Calculated properties

Task: estimate the HSE06 hybrid DFT result for a complex of a F-on-N substitution and a Fe-on-Ga substitution in GaN (charge +1, spin 2, about Cs symmetry, nucleus: Ga with 4 N at 1.91 to 1.95 Å, 3.31 Å from the atom with the most spin) (remark: the isotropic part lacks core polarization).
Answer: ⁶⁹Ga A-tensor eigenvalue of least magnitude 11.3 MHz, ⁶⁹Ga principal hyperfine coupling constant (second largest in magnitude) 11.7 MHz and ⁶⁹Ga principal hyperfine coupling constant (largest in magnitude) 14.5 MHz